We ran HSE06 on r²SCAN geometries on an In atom (bonded to 5 O; to 4 O without the defect; 1.75 Å from the defect) at an O vacancy (charge +2; the missing O was bonded to 2 In and 1 Ga; nearest metals In at 1.7 Å, Ga at 2.1 Å, In at 2.5 Å, Ga at 2.8 Å and Zn at 3.0 Å) in non-crystalline In–Ga–Zn oxide with [In]:[Ga]:[Zn] = 2:3:1 (remark: such values missed their lab check, which had only other elements; a learned potential made the glass; includes a lasting rearrangement of the glass) and found that its QCC C_Q for In-115 is 121 MHz.

When hydrogen interstitial (H_i) in a-In-Ga-Zn-O with In:Ga:Zn = 1:3:2 (mean over 3 sites with 1 In + 1 Ga + 1 Zn around the hydroxyl's O) is calculated with HSE (remark: a learned potential made the glass; not checked against measurements), the minimum activation energy for a single proton jump to another O, charge state +1 is 0.58 eV.

When C on O's site in alpha-Al2O3 (space group R-3c) (net spin 1 μB at charge +1 and 2 μB at charge 0) is calculated with HSE (remark: one charge is never the lowest (negative U); a lower electronic state was found; the carrier changes its orbital on the way; one vibration describes it poorly; from an extrapolated curve; such barriers missed their lab check, and real ones can be far lower), the classical electron capture barrier at charge +1 from the configuration coordinate diagram is 0.00 eV.

When La/Mo co-doped tetragonal HfO2 (P42/nmc) with 12.5% La and 6.25% Mo on the cation sites (no applied stress, one SQS realization with cell contents Hf26La4Mo2O64) is calculated with HSE (remark: not checked against measurements; the tetragonal cell is distorted, and is tetragonal only on average), the average ion-clamped dielectric constant ε∞ is 4.44.